| formula | symmetry | case | functional | remark | result |
|---|---|---|---|---|---|
| monoclinic ZrO2 | P21/c | Sc on Zr's site next to Ta on Zr's site, charge -1, spin 1/2, about C1 symmetry, nucleus: Ta with 7 O at 2.02 to 2.24 Å, part of the defect and with the most spin | HSE06 | - | net spin on the atom (in its Voronoi cell) 0.655 electrons; net s spin on the atom (in its PAW sphere) 0.078 electrons; net p spin on the atom (in its PAW sphere) 0.001 electrons; net d spin on the atom (in its PAW sphere) 0.650 electrons; net f spin on the atom (in its PAW sphere) 0.001 electrons |
| 4H-silicon carbide | - | P-O pair ($\mathrm{P_{C}}$–$\mathrm{O_{i}}$), 4H polytype, charge 0, spin 1/2, on the quasi-cubic site of C, about C1 symmetry, nucleus: C with 4 Si at 1.84 to 1.89 Å, 1.87 Å from the atom with the most spin | HSE06 | this charge is never the stable one; probably depends on the cell's size; sensitive to the k-mesh | net spin on the atom (in its Voronoi cell) 0.024 electrons; net s spin on the atom (in its PAW sphere) 0.007 electrons; net p spin on the atom (in its PAW sphere) 0.001 electrons |